First-principles data

* Sc4In3YN8 (Pm), +0.8% biaxial strain in the (001) plane: HSE computed Eg (direct) 2.137 eV
* CoPd (P4/mmm), spins alternating (100) planes: GGA-PBE average volume per atom 13.4 Å^3/atom
* trigonal S6Sn2Ta (P-3m1): LDA density of states N(E) averaged over approximately EF ± 0.2 eV 0.264 states/eV per atom
* monoclinic HfN4Ti3 (C2/m): GFN1-xTB (tight binding) average volume per atom 9.4 Å^3/atom
* Y2O2Se (P-3m1): GGA-PBE unit-cell edge length a 3.845 angstrom, c-axis length 6.835 angstrom, crystallographic density Dx 5.480 g cm⁻³, nearest-neighbor distance averaged over all atoms 2.426 angstrom, smallest first-neighbour distance of oxygen 2.287 angstrom, d_max from O to its first coordination shell 2.291 angstrom
* monoclinic CoMnOS (Cm): GGA-PBE average volume per atom 13.7 Å^3/atom
* tetragonal Co2MnPt (P4mm): GGA-PBE ΔEf -0.04 eV per atom
* tetragonal BeO2Zn (I-42d): MACE-MPA-0 (machine-learned potential) average volume per atom 9.3 Å^3/atom
* cristobalite-type boron phosphate: r²SCAN (remark: without LO-TO splitting) highest phonon wavenumber at q = 0 (without LO–TO splitting) 1128 cm⁻¹
* In4GaAlN6 (Cm): GGA-PBEsol average distance from the N site to its 4 nearest neighbors 2.083 angstrom
* orthorhombic Mo3Nb (Cmmm), +2% uniaxial strain parallel to [010]: LDA density of states N(E) averaged over approximately EF ± 0.2 eV 0.520 states/eV per atom, Fermi velocity averaged over the Fermi surface 7.075 10⁵ m/s
* trigonal HfS2SnTe2 (P3m1), (0001) biaxial strain, ε = -1%: optB88-vdW density of states N(E) averaged over approximately EF ± 0.2 eV 0.293 states/eV per atom
* hexagonal C2WZr (P-6m2), (0001) biaxial strain, ε = -1%: GGA-PBE computed band gap 0.00 eV
* trigonal Li2N2Sn (P-3m1), shear strain of +2.25% between the [0001] and [1-100] directions: GGA-PBEsol nearest-neighbor distance averaged over all atoms 2.083 angstrom, smallest first-neighbour distance of tin 2.241 angstrom, d_max from Sn to its first coordination shell 2.265 angstrom
* monoclinic MoSe8Ti2V (P2/m), in the unit cell of MoVSn2Se8: GGA-PBE density of states N(E) averaged over approximately EF ± 0.4 eV 0.648 states/eV per atom, spin polarization around the Fermi energy 49.03 %, largest local spin magnetic moment μ_spin 1.410 μ_B
* Zn2SSe (P3m1), +1.5% uniaxial strain along [11-20]: HSE06@PBE computed band gap 2.33 eV
* Y2PtZn (P4/mmm), -0.5% biaxial strain in the (001) plane: GGA-PBE lowest zone-center optical phonon frequency (negative if imaginary) 82.99 cm⁻¹
* orthorhombic Ga2NbSc (Pmmm): SCAN (remark: doubtful: it includes the strain energy of another functional's geometry) ΔEf -0.50 eV per atom
* trigonal HfReS2Se2 (P3m1): LDA (VWN) density of states at the Fermi energy 0.601 states/eV per atom
* monoclinic As6GaIn5 (Cm): HSE computed band gap 0.25 eV
* SnSi3 (P3m1), on the lattice of GeSi3: GFN1-xTB (tight binding) elastic stiffness c11 145.2 GPa, elastic stiffness c12 87.27 GPa, elastic stiffness c13 75.32 GPa, elastic stiffness c33 184.3 GPa, elastic stiffness c44 -5.46 GPa
* monoclinic GaIn2N4Sc (Cm), in the unit cell of AlIn2GaN4: GGA-PBE lowest zone-center optical phonon frequency (negative if imaginary) 81.87 cm⁻¹
* monoclinic manganese(II) chloride (C2/m): LDA largest local spin magnetic moment μ_spin 4.472 μ_B
* CoAg4 (P-1): GGA-PBEsol crystallographic density Dx 10.50 g cm⁻³, nearest-neighbor distance averaged over all atoms 2.764 angstrom, unit-cell edge length a 3.938 angstrom, b lattice parameter 4.853 angstrom, c-axis length 4.855 angstrom, average distance from the Ag site to its 12 nearest neighbors 2.802 angstrom